Calculated properties

monoclinic Mo3W2Se10 (Cm), nanosheet, 2 monolayers
functional: rVV10
remark: doubtful
ionisation energy: 5.15 eV

monoclinic GaIn3Te2Se2 (Pm), nanosheet, 2 monolayers
functional: r2SCAN+D4+SOC
remark: doubtful
ionisation energy: 5.51 eV

In3Al2As4Sb (Imm2), (010) surface, 8.5 Å film
functional: vdW-DF-cx
ionisation energy: 4.81 eV

Ti2HgBr4 (C2/m), (010) surface, 6.9 Å film
functional: PBEsol
ionisation energy: 4.20 eV

orthorhombic YbBr2 (Pnnm), (010) surface plane, d_slab = 10.1 Å
functional: r2SCAN+D4
remark: 4f levels left out
ionisation energy: 7.72 eV

ZnKP, (11-20) surface slab, thickness t ≈ 8 Å
functional: r2SCAN
ionisation energy: 3.97 eV

tetragonal AlSb (P42/mnm), (100) surface plane, d_slab = 18.7 Å
functional: optPBE-vdW
ionisation energy: 5.26 eV
experiment: AlSb (phase not stated): ionisation energy 5.22 eV (photothreshold)

rhombohedral SrBaNCl (R3m), (11-20) surface plane, d_slab = 15.7 Å
functional: PBEsol
ionisation energy: 2.45 eV

alpha-Ga2O3 (R-3c), (0001) surface plane, d_slab = 6.7 Å
functional: r2SCAN
ionisation energy: 7.25 eV

rhombohedral PbMgS2 (R-3m), (11-20) surface plane, d_slab = 5.8 Å
functional: PBEsol
ionisation energy: 4.29 eV

GeO (Imm2), sheet, 1 layer
functional: HSE06
ionisation energy: 6.45 eV

trigonal BiCoRbCl6 (P312), (11-20) surface plane, d_slab = 6.7 Å
functional: HSE06
ionisation energy: 7.66 eV